| Compound | System | Functional | Remark | Fermi-referenced Co 2p3/2 XPS binding energy calibrated to a single measured peak [eV] |
|---|---|---|---|---|
| Si-terminated bare CoSi$_{2}$(111) surface (outermost trilayer Si-Co-Si) | surface Co atom (bonded to 7 Si, and to Mo of the adsorbate; 0.6 Å below the adsorbate-free surface's top heavy atom) beside reacted Mo(CO)6 (split into C5MoO5 (on Co and Si) and CO (on Co)), θ = 0.91 nm⁻² | PBEsol ΔSCF on r²SCAN+rVV10 geometries | its lab check passed, but had no case like this; its calibration, in a metal, may not carry over; other products may be lower | 778.41 |
| bare Co(0001) | surface Co atom (bonded to H and 9 Co; level with the adsorbate-free surface's top heavy atom; one of 2 alike) beside reacted MeSH (split into CH3S (on Co) and H (on Co)), coverage 1.19 per nm² | PBEsol ΔSCF on r²SCAN+rVV10 geometries | its lab check passed, but had no case like this; its calibration, in a metal, may not carry over; other products may be lower; about the mean of a spin-split line | 778.19 |